[LAK on r2SCAN geometries] GaP:C (F-43m, N_C = 3.9×10²⁰ cm⁻³, 1.56% of P sites), periodic dopants in charge state q = 0, undoped lattice parameters from r2SCAN, w/o SOC (remark: not checked against measurements): band velocity relative to the undoped band's (corrected for the array's band folding, at the Fermi surface) = 0.98, spectral weight kept by the unfolded band (at the Fermi surface) = 99 %, share of the band on C (at the Fermi surface) = 1.5 %, share of the band on the replaced atom before doping (at the Fermi surface) = 1.1 %
[HSE06 on r2SCAN geometries] P63mc phase of GaN incorporating 1.2×10²¹ Ca atoms per cm³ in place of 2.78% of its Ga atoms, periodic dopants in charge state q = 0, undoped lattice parameters from r2SCAN, w/o SOC (remark: not checked against measurements): band velocity relative to the undoped band's (corrected for the array's band folding, valence band, at the level that one hole per dopant would reach) = 0.96, spectral weight kept by the unfolded band (valence band, at the level that one hole per dopant would reach) = 82 %, share of the band on Ca (valence band, at the level that one hole per dopant would reach) = 0.3 %, share of the band on the replaced atom before doping (valence band, at the level that one hole per dopant would reach) = 0.6 %